We ran VASP (HSE06 single points, Freysoldt) on a bilayer dielectric (dipole strength +0.3 V) of 1.3 nm SiO2 capped with 2 nm HfO2 containing isolated tin atoms and found that its E_bind is 0.000 eV, its log10 of the threshold voltage shift in mV is -0.762, its common logarithm of the gate leakage in amperes per square centimeter is -3.48 and its log₁₀ RTN (µV) is 1.95.

When Li4OsH6 (R-3c) is calculated with DFT (r2SCAN), the static permittivity ε_s in the screened Coulomb potential of a point charge is 11.2.

When TlLaF4 (P4/mmm) is calculated with DFT (r2SCAN), the total magnetic moment per atom is 0.00 μB/atom.

When TaAlB4 (P6/mmm) is calculated with DFT (r2SCAN), the calculated band gap is 0.00 eV.